Simulation summary

With r2SCAN+U, we obtain for FeAl2CrO6 (Pc) a formation energy of -2.69 eV/atom.
Calculations on orthorhombic ZnBeSe2 (Pmc21) with r2SCANh yield a formation energy of -0.92 eV/atom.
With DFT (r2SCAN), we obtain for MgTi3C (Pm-3m) a formation energy of -0.39 eV/atom.
With DFT (r2SCAN), we obtain for cubic TiCoBi (F-43m) a formation energy of -0.27 eV/atom.
With DFT (r2SCAN), we obtain for Pb3La2Nd4O6 (I4/mmm) a formation energy of -2.71 eV/atom.
Calculations on tetragonal AgRe2O8 (P-4m2) with DFT (r2SCAN) yield a formation energy of -1.34 eV/atom.
With DFT (r2SCAN), we obtain for rhombohedral CsLi2In2Sn2 (R-3m) a formation energy of -0.37 eV/atom.
With DFT (r2SCAN), we obtain for half-Heusler LiMgSb (F-43m) a formation energy of -0.70 eV/atom.
With DFT (r2SCAN), we obtain for Ba3Tc2O7 (I4/mmm) a formation energy of -2.51 eV/atom.
Calculations on monoclinic Bi2InTe3Cl3 (Cm) with r2SCAN+rVV10 yield a formation energy of -0.74 eV/atom.
With r2SCAN0, we obtain for cubic Cs2AgAlF6 (Fm-3m) a formation energy of -3.15 eV/atom.
Calculations on Li6BBiN2 (Cmmm) with DFT (r2SCAN) yield a formation energy of -0.77 eV/atom.
With DFT-PBEsol, we obtain for tetragonal NaLaMnH7 (P-421m) a formation energy of -0.37 eV/atom.
Calculations on orthorhombic KMnZrF7 (Cmcm) with DFT-PBE yield a formation energy of -3.18 eV/atom.
With DFT (r2SCAN), we obtain for pectolite (NaCa2Si3O8(OH)) a formation energy of -2.94 eV/atom.
With r2SCAN+U, we obtain for monoclinic Cs2CoO3 (P21/m) a formation energy of -1.37 eV/atom.